Computed values

PBE+D3(BJ) run on PtS2 (platinum sulfide) in No. 164, sheet, 1L finished: electron band mass = 0.39 m0
rev-vdW-DF2 run on TiSiO4 in C2, N substituting for O (site 5 of 5), 12.5% N finished: calculated largest eigenvalue gap in the neighborhood of the Fermi level = 2.480 eV, calculated energy of the lowest unoccupied state relative to the highest occupied state = 0.000 eV
GGA-PBE run on monoclinic WZnSr2O6(010) surface, film thickness 5.6 Å finished: calculated energy band gap = 3.10 eV
GGA-PBEsol run on InAlSb2 in P3m1, neutral In-on-Al antisite, 36-atom cell, from the pure elements finished: formation energy E_f = 0.07 eV
PET-OMat-S (machine-learned potential) run on ZrTiSi2 (zirconium titanium silicide) in No. 31, (100) face, film thickness 7.5 Å finished: surface energy = 1.81 J m-2
GGA-PBE run on Re2C (rhenium carbide) in No. 194, (10-10) face, film thickness 9.9 Å finished: density of electronic states g(E) within roughly 0.2 eV on either side of the Fermi level = 0.497 states/eV per atom
SevenNet-0 (machine-learned potential) run on GeSiN2O(010) surface in No. 9, film thickness 11.4 Å finished: surface energy = 1.76 J m-2
GGA-PBEsol run on InGa7Se8 (indium gallium selenide) in No. 111 finished: enthalpy of formation = -0.39 eV per atom